DFT results

beta-Ga2O3, Fe_Ga–Zn_Ga pair, charge -1, spin 5/2, on the Ga site with 4 O at a mean 1.84 Å and the Ga site with 6 O at a mean 2.00 Å, about C1 symmetry, nucleus: O with 1 Fe at 1.88 Å, 1 Ga at 1.89 Å and 1 Zn at 1.93 Å, 1.88 Å from the atom with the most spin by HSE06 → principal component of A(¹⁷O) with the smallest absolute value -9.08 MHz, oxygen-17 hyperfine interaction tensor eigenvalue with the middle absolute value -13.3 MHz, principal component of A(¹⁷O) with the largest absolute value -18.8 MHz, core-polarisation term of the isotropic ¹⁷O HFCC 5.50 MHz
monoclinic HfO2 [P21/c, no. 14], Sr_Hf–Cu_i pair, charge 0, spin 1/2, about C1 symmetry, nucleus: O with 1 Cu at 1.91 Å, 2 Hf at 2.04 to 2.14 Å and 1 Sr at 2.36 Å, 1.91 Å from the atom with the most spin by HSE06 → principal component of A(¹⁷O) with the smallest absolute value -24.0 MHz, oxygen-17 hyperfine interaction tensor eigenvalue with the middle absolute value -24.2 MHz, principal component of A(¹⁷O) with the largest absolute value -71.8 MHz, core-polarisation term of the isotropic ¹⁷O HFCC 12.5 MHz
α-Al2O3 [R-3c], Ga on Al's site next to Zn on Al's site, charge +1, spin 1, about C1 symmetry, nucleus: O with 3 Al at 1.87 to 1.96 Å and 1 Zn at 1.92 Å, 2.76 Å from the atom with the most spin by HSE06 (remark: HSE06, which gave the structure, may spread the hole too far) → principal component of A(¹⁷O) with the smallest absolute value 2.26 MHz, oxygen-17 hyperfine interaction tensor eigenvalue with the middle absolute value 3.24 MHz, principal component of A(¹⁷O) with the largest absolute value -39.5 MHz, core-polarisation term of the isotropic ¹⁷O HFCC 12.0 MHz
monoclinic ZrO2 [P21/c], Mg on Zr's site next to Si on Zr's site, charge -1, spin 1/2, about C1 symmetry, nucleus: O with 3 Zr at 2.06 to 2.18 Å, 2.51 Å from the atom with the most spin by HSE06 (remark: this charge is never the stable one) → principal component of A(¹⁷O) with the smallest absolute value -2.65 MHz, oxygen-17 hyperfine interaction tensor eigenvalue with the middle absolute value -3.08 MHz, principal component of A(¹⁷O) with the largest absolute value -45.5 MHz, core-polarisation term of the isotropic ¹⁷O HFCC 11.9 MHz
Hf1 O4 Zr1 [Pc, no. 7], Co_Hf, polar orthorhombic phase, Hf and Zr in alternate (001) planes, charge +1, spin 1, about C1 symmetry, nucleus: O with 1 Co at 1.85 Å and 2 Zr at 2.09 to 2.21 Å, 1.85 Å from the atom with the most spin by HSE06 (remark: a lower, rearranged state exists; the ground state is unsure) → principal component of A(¹⁷O) with the smallest absolute value -3.72 MHz, oxygen-17 hyperfine interaction tensor eigenvalue with the middle absolute value 9.27 MHz, principal component of A(¹⁷O) with the largest absolute value -17.3 MHz, core-polarisation term of the isotropic ¹⁷O HFCC -0.33 MHz
cubic Y2O3 [Ia-3, no. 206], Ge_Y–Si_Y pair, charge +1, spin 1/2, on the Y site with 6 O at a mean 2.28 Å and the Y site with 6 O at a mean 2.28 Å, about C1 symmetry, nucleus: O with 3 Y at 2.17 to 2.24 Å, 2.59 Å from the atom with the most spin, the lower in isotropic coupling's size of 2 such by HSE06 (remark: this charge is never the stable one) → principal component of A(¹⁷O) with the smallest absolute value -30.0 MHz, oxygen-17 hyperfine interaction tensor eigenvalue with the middle absolute value -30.1 MHz, principal component of A(¹⁷O) with the largest absolute value -58.9 MHz, core-polarisation term of the isotropic ¹⁷O HFCC 7.54 MHz